Computed values

InGaZnO4 (P2/m), Ga on Zn's site next to a vacancy of Zn, Ga and Zn ordered in rows, charge 0, spin 1/2, about Cs symmetry by PBEsol on HSE06 geometries (remark: this charge is never the stable one) → net spin on all the Ga atoms -0.01 electrons, net spin on all the In atoms -0.01 electrons, net spin on all the O atoms 0.98 electrons, net spin on all the Zn atoms 0.04 electrons
GaN, point defect Pt_Ga, q = 0, S = 3/2, approximately C_3v symmetry by r²SCAN on HSE06 geometries → net spin on all the Ga atoms 0.11 electrons, net spin on all the N atoms 1.40 electrons, net spin on all the Pt atoms 1.49 electrons